Q: What does DFT-r2SCAN give for ScNi5 (space group Cmmm)?
A: The reflectance (450 nm) is 53 %, the reflectance (550 nm) is 58 %, the reflectance (633 nm) is 61 % and the reflectance (650 nm) is 61 %.